According to DFT (r2SCAN), Ni1 Sn3 Y1 in #107 has an yttrium 4d density of states at the Fermi energy per eV per yttrium atom of 0.54, a nickel 3d density of states at the Fermi energy per eV per nickel atom of 0.33, a tin 5s density of states at the Fermi energy per eV per tin atom of 0.078 and a tin 5p density of states at the Fermi energy per eV per tin atom of 0.24.